Calculated properties

- ThNiGe in No. 194: r2SCAN B0 125 GPa